Simulation summary

r2SCAN+rVV10 run on Sc3Ta3Os8Sn2 (Pm-3m) finished: K_0 = 252 GPa